wurtzite AlN (space group P63mc), Ca on Al's site next to Ge on Al's site, charge -1, spin 1/2, about C1 symmetry
functional: DFT-HSE06
remark: this charge is never the stable one
net spin on all the Al atoms: 0.18 electrons
net spin on all the Ca atoms: 0.00 electrons
net spin on all the Ge atoms: 0.29 electrons
net spin on all the N atoms: 0.53 electrons

alpha-Al₂O₃ (space group R3̄c), C-C pair (C(O)–C(O)), spin-1 center in the 0 charge state, symmetry close to C1
functional: PBEsol on HSE06 geometries
net spin on all the Al atoms: 0.46 electrons
net spin on all the C atoms: 1.24 electrons
net spin on all the O atoms: 0.30 electrons